First-principles data

According to LAK on r2SCAN geometries, an O atom (neighbours Zn at 1.96 Å (which has 4 O), In at 2.15 Å (5 O), In at 2.16 Å (5 O), Zn at 2.36 Å (6 O); H at 2.26 Å; 2.26 Å from the defect) at interstitial H (charge 0; as H on metal; nearest metals Zn at 1.7 Å, Zn at 1.8 Å, In at 2.4 Å, Zn at 2.5 Å and In at 3.2 Å) in InGaZnO$_4$ in the amorphous phase (remark: a learned potential made the glass; this form is never the stable one in HSE06) has an isotropic ¹⁷O hyperfine constant a$_{iso}$ of -47.0 MHz, a principal ¹⁷O HFCC (smallest in magnitude) of -17.0 MHz, a ¹⁷O HFC tensor principal value of intermediate magnitude of -18.0 MHz and a ¹⁷O HFC tensor principal value of greatest magnitude of -107 MHz.